Task: estimate the r2SCAN result for Bi_Sn in SnSr₄O₆ [R3̄c, #167] (1/4 substitution).
Answer: total spin magnetic moment of the cell 1 Bohr magnetons and largest on-site spin moment 0.145 Bohr magnetons

Q: What does HSE06 give for Hf_Lu in LuF₃ [Pm3̄m, #221] (1/8 substitution) (remark: doubtful)?
A: The total spin magnetic moment of the cell is 1 Bohr magnetons.

Task: estimate the revTPSS result for V_Po⁰ (site 2 of 2) in Cs₃PoSe [P6̄, #174] (30-atom supercell) (remark: doubtful: the moment doesn't fit the electron count, so bands are partly filled on this k-mesh).
Answer: total spin magnetic moment of the cell 1 Bohr magnetons and largest on-site spin moment 0.009 Bohr magnetons

Q: What does LAK give for Ge substituting for P in ε-VPO5 [Cc] (1 in 4)?
A: The total spin magnetic moment of the cell is 1 Bohr magnetons and the largest on-site spin moment is 0.297 Bohr magnetons.

Task: estimate the r2SCAN result for P_O in BeO [P4₂/mnm, #136] (1/16 substitution).
Answer: total spin magnetic moment of the cell 1 Bohr magnetons and largest on-site spin moment 0.307 Bohr magnetons

Task: estimate the r2SCAN result for a neutral Na vacancy (site 1 of 2) in Na2PbMnBr6 [R3] (30-atom cell).
Answer: total spin magnetic moment of the cell 14 Bohr magnetons and largest on-site spin moment 4.573 Bohr magnetons

Q: What does optB88-vdW give for Co_B in CuBC₄N₄ [P4̄3m, #215] (1/4 substitution)?
A: The total spin magnetic moment of the cell is 2 Bohr magnetons and the largest on-site spin moment is 1.038 Bohr magnetons.

Task: estimate the PBEsol result for Sr_Rb in CrNaRb₂F₆ [Fm3̄m, #225] (1/6 substitution).
Answer: total spin magnetic moment of the cell 10 Bohr magnetons and largest on-site spin moment 2.858 Bohr magnetons